First-principles data

crystal, space group, case, method, remark, result, expt.
ScSbSe2Te, -, freestanding sheet, DFT-LDA, doubtful, conduction band minimum below the vacuum level 4.19 eV, -
orthorhombic ordered W0.25Mo0.75S2, #44, "+1.5% strain along [100], no Poisson relaxation", PBE+D3(BJ), -, nearest-neighbor distance averaged over all atoms 2.399 angstrom; distance from sulfur to the closest atom in its first coordination shell 2.397 angstrom; maximum first-shell bond length around sulfur 2.413 angstrom, -
cubic InSe, #216, -, r²SCAN+rVV10, doubtful: it includes the strain energy of another functional's geometry, energy difference ΔE with respect to the P-6m2 phase 346.2 meV/atom, -
triclinic Li3YV4O12, #1, -, PBE+U, -, highest spin magnetic moment among all atomic sites 0.990 μB, -
monoclinic Mg4CdCuO6, #10, -, DFT-LDA, -, atomic volume 9.7 Å3/atom, -
cubic TiCo2Bi, #225, using the TiCo2Sn cell parameters, DFT-LDA, -, nearest-neighbor distance averaged over all atoms 2.572 angstrom; average nearest-neighbor distance at the 8-coordinate Bi site 2.572 angstrom, -
rhombohedral CaCeRu2O6, #155, under 2 GPa, PBEsol+U, -, magnetic moment per atom 0.20 μB per atom, -
wurtzite MgTe, -, -, MACE-MPA-0 (machine-learned potential), without LO-TO splitting, top zone-centre optical mode 241 1/cm, -
NdTe, Fm-3m, -, PBE+U, -, "near-Fermi-level density of states (DOS, window half-width ≈ 0.2 eV) 1.023 states/eV per atom; average Fermi velocity 4.120 10⁵ m/s; spin polarization P close to the Fermi level 57.65 %; highest spin magnetic moment among all atomic sites 3.148 μB", "ordered moment 1.1 μB (cubic, for Nd, 4.2 K)"
alpha-TiO, C2/m, -, DFT (PBEsol), -, "near-Fermi-level density of states (DOS, window half-width ≈ 0.2 eV) 0.395 states/eV per atom", -
rhombohedral MnCoNi6, #166, -, SCAN, -, "near-Fermi-level density of states (DOS, window half-width ≈ 0.2 eV) 1.071 states/eV per atom; spin polarization P close to the Fermi level -71.75 %; highest spin magnetic moment among all atomic sites 3.652 μB", -
monoclinic ordered GeS0.75Se0.25, #12, -, DFT (r2SCAN), -, enthalpy of formation -0.14 eV per atom, -